Calculated properties

Crystal  Case  Functional  Remark  new Ga–F bond length in the product [angstrom]  new As–H bond length in the product [angstrom]
GaAs(110), with one OH on each top Ga and one H on each top As  etch step *Ga + *AsH + HF(g) + HF(g) → *Ga-F + *AsH-H + HF(g) (HF splitting its H-F bond over Ga and AsH, with a second HF as the proton's relay), 1.35 nm² supercell  r²SCAN+rVV10  the surface is metastable, as it has a lower form  1.79  1.54